Computed values

Q: What does DFT-PBEsol give for FeB-type titanium monosilicide(100) surface (6.5 Å film)?
A: The vacuum work function is 3.04 eV.

Task: estimate the DFT-PBE result for the point defect I(S) in a sheet of Ge4SSe3 (1 in 4).
Answer: vacuum work function 4.13 eV

Q: What does WC give for the (111) surface of Mn3Ge [Pm-3m] (4.1 Å film)?
A: The vacuum work function is 4.65 eV.

Q: What does optB86b-vdW give for MoTiGe2Si2(100) surface [C2] (8.4 Å film)?
A: The vacuum work function is 4.54 eV.